First-principles data

At the r2SCAN+rVV10 level, the band of the O-H stretch of OH bonded to Si (one mode per cell) at the reacting site after the step O-HfCl3* + MeNH2 → O-HfCl2(NHMe)* + HCl (earlier: HfCl4 binds at O-H and loses Cl as HCl) on Q³ α-cristobalite SiO2(101) surface (4.9 SiOH nm⁻²) (1.6 nm² cell) (remark: such values missed their lab check in r2SCAN+rVV10; the product may have lower forms) shows a harmonic frequency of 3828 cm-1, an anharmonic wavenumber estimated from a Morse potential of 3643 cm-1 and a ν̃_harm with H replaced by ²H of 2788 cm-1.